Simulation summary

## Ba-doped tetragonal (P42/nmc) Hf0.5Zr0.5O2 with Ba on 3.12% of cation sites and compensating vacancies on 1.56% of O sites, lattice-matched to the polar phase's (001) plane under 0% biaxial strain, own minimum-energy orientation, cation disorder from a single Zr16Hf15BaO63 SQS
r2SCAN+rVV10 results
remark: the tetragonal cell is distorted, and is tetragonal only on average
mean of the two in-plane normal stresses (positive in tension): 1.2 GPa

## cerium-doped tetragonal-phase ZrO2 (P42/nmc), doping level 12.5% of cation sites, lattice-matched to the polar phase's (001) plane under +2% biaxial strain, own minimum-energy orientation, cation disorder from a single Zr28Ce4O64 SQS
r2SCAN+rVV10 results
remark: the tetragonal cell is distorted, and is tetragonal only on average
mean of the two in-plane normal stresses (positive in tension): 1.4 GPa

## monoclinic (P21/c) HfO2 with Ti on 12.5% of the cation sites, clamped to the polar phase's (111) plane at -2% biaxial strain, in its own lowest orientation, one quasi-random Hf28Ti4O64 cell
r2SCAN+rVV10 results
remark: the monoclinic phase is strongly distorted
mean of the two in-plane normal stresses (positive in tension): -4.1 GPa